Br6KMgTi in Cc
functional: r2SCAN+U+rVV10
electron density-of-states effective mass: 7.4 m0
Nc at 300 K: 5e+20 per cm³
energy difference from the first conduction band to the next with the same spin: 0.00 eV
energy of the opposite-spin conduction band minimum above the CBM: 0.69 eV
hole mass: 10 m0
hole density-of-states effective mass: 7.4 m0

AgCu2Sc8 in C2/m
functional: r²SCAN
magnetic moment: 0.0 μB per atom

cerium bromide in P63/m
functional: r2SCAN+U
Ce local moment: 1.00 μ_B

HSc2 in Pna21
functional: r²SCAN
Sc–H nearest-neighbor distance: 2.01 angstrom

C4H8CdO6 in P21/c
functional: r2SCAN+rVV10
hole density-of-states effective mass: 5.8 m0
effective valence band density of states (300 K): 3.5e+20 per cm³
valence-band separation Ev1 − Ev2: 0.00 eV

Ca3Sb4Zn2 in C2/m
functional: r2SCAN+rVV10
E_f: -0.8 eV per atom

C10H13O11Pr in P-1
functional: r2SCAN+rVV10
K/G: 2.29
P-wave velocity VP: 4.38 km/s
shear-wave speed cs: 2.30 km/s
average acoustic velocity: 2.57 km/s
Debye temperature TD: 363 K
κ_min: 1.1 W m⁻¹ K⁻¹

Ba2InGa3Ge4 in P-4m2
functional: r²SCAN
mean Ba Bader volume: 26.6 Å^3
mean In Bader volume: 24.0 Å^3
mean Ga Bader volume: 20.1 Å^3
mean Ge Bader volume: 25.7 Å^3